Simulation summary

| Compound | Space group | Case | Functional | Remark | Result |
|---|---|---|---|---|---|
| ReS4Se4V3 | P-6m2 | - | DFT (LDA) | - | density of states within about 0.4 eV of the Fermi level 0.699 states/eV per atom; spin polarisation near the Fermi level -3.41 %; largest spin moment on one atom 0.538 μB |
| Fe3Ni3O8 | Imm2 | +1.6% [001] uniaxial strain | DFT-PBEsol | doubtful | longest distance from O to its first shell of neighbours 2.010 Å; mean transverse strain -0.641 % |
| C5Pb | P3m1 | - | PET-MAD-S 1.6 (machine-learned potential) | - | lowest optical phonon at the zone centre (negative if imaginary) 63.93 cm⁻¹ |
| Co2CuAl3 | C2/m | -3.6% biaxial strain in the (001) plane, other dimensions held | DFT-PBE | - | mean distance to the nearest neighbour 2.425 Å; shortest distance from Al to its first shell of neighbours 2.401 Å; longest distance from Al to its first shell of neighbours 2.681 Å |